DFT results

crystal	space group	system	theory	remark	result	measured
Pt2Mo-type MoNi2	-	-	PBEsol	-	formation energy per atom -0.11 eV atom⁻¹	-
cubic Cu2 P1	Fm-3m, no. 225	-	HSE06	-	cell volume per atom 13.8 Å3/atom	-
tetragonal As1 Cu1 Na2 Te4	I-42m, no. 121	-	PBEsol	-	average DOS within approximately ±0.2 eV of the Fermi level 0.684 states/eV per atom	-
cubic Ga1 N1 Y3	Pm-3m, no. 221	-	SevenNet-0 (machine-learned potential)	-	cell volume per atom 21.6 Å3/atom	-
cubic F3 In1 V1	Pm-3m, no. 221	-3% biaxial strain parallel to (111)	PBE0	-	max. Γ phonon freq. (computed cell) 505.0 cm-1; highest spin magnetic moment among all atomic sites 2.432 Bohr magnetons; E(ε) − E(0) 7.582 meV/atom; average of the two in-plane principal stresses (tension taken as positive) -2.766 GPa	-
monoclinic Ga1 Na1 S1 Te1	Cc, no. 9	-	r²SCAN	-	electron band mass 0.28 mₑ	-
tetragonal Ag1 Au2 Sn1	P4/mmm, no. 123	-	SCAN	doubtful: it includes the strain energy of another functional's geometry	formation energy per atom -0.06 eV atom⁻¹	-
tetragonal Al1 Cu2 Sc1 Se4	I-42m, no. 121	-	r²SCAN	-	formation energy per atom -0.95 eV atom⁻¹	-
monoclinic Al1 Bi1 O3	Cm, no. 8	constrained to the BiGaO3 lattice	HSE06	-	average nearest-neighbor distance ⟨dNN⟩ 1.917 Å; Al-site bond length averaged over the 5 nearest neighbours 1.909 Å	-
In3Al2Sb2As3	R3m	+2% uniaxial strain along [1-100], other dimensions held	r²SCAN	-	E(ε) − E(0) 3.428 meV/atom; uniaxial tensile stress (negative in compression) 1.875 GPa	-
monoclinic Ge1 Hf1 O8 Sn2	C2/m, no. 12	-	r²SCAN	-	formation energy per atom -2.34 eV atom⁻¹	-
orthorhombic Ag1 Au2 Ge1 Sr1	Imm2, no. 44	-	PET-MAD-S 1.6 (machine-learned potential)	-	modulus of rigidity (Hill average) 16.92 GPa; isotropic Young's modulus in the Voigt–Reuss–Hill (VRH) scheme 47.17 GPa; Poisson's ratio (Hill) 0.394; longitudinal wave velocity of the polycrystalline aggregate 3.123 km/s; speed of sound (shear waves, polycrystal) 1.307 km/s; elastic-constant Debye temperature TD 156.6 K	-
In4PSb3	R3m	-1.5% biaxial strain in the (0001) plane	r²SCAN	-	ε⊥ (normal to the (0001) plane) 0.892 %	-
orthorhombic Ba1 H4 Pt1	Immm, no. 71	-	LDA	-	electron band mass 0.29 mₑ	-
tetragonal Ag2 Pb1 Te4 Zn1	I-42m, no. 121	at a pressure of 1 GPa	HSE06	-	cell volume per atom 32.4 Å3/atom	-
rutile germanium dioxide	-	under uniaxial strain of +1% in the [110] direction	B3LYP	-	computed band gap 3.90 eV	unstrained GeO2 (rutile, P42/mnm): band gap 4.68 eV